Task: estimate the r2SCAN result for monoclinic Co₂Pt₄Ni₃ [C2/m].
Answer: magnetization M 0.87 Bohr magnetons per atom

Q: What does r2SCAN+rVV10 give for trigonal Ga₂P₂SnO₈ [P3̄] (lattice fixed to that of In₂P₂SnO₈)?
A: The ⟨dNN⟩ is 1.763 Å and the ⟨d⟩ from the Ga site to its 10 NNs is 2.970 Å.

Task: estimate the PET-MAD-S 1.6 (machine-learned potential) result for orthorhombic Mg₅Pt₃ [Cmmm] (remark: without LO-TO splitting).
Answer: highest phonon wavenumber at q = 0 (without LO–TO splitting) 390 1/cm

Q: What does r2SCAN+rVV10 give for SnPt2MoSe8 [P2/m]?
A: The mean atomic volume is 22.7 Å³ per atom.